Ni in Fm-3m, (111) surface, 16.3 Å film; DFT-LDA; vacuum work function 5.4 eV [lab value: work function = 5.22 eV (fcc, single crystal, (111) face, thermionic emission)]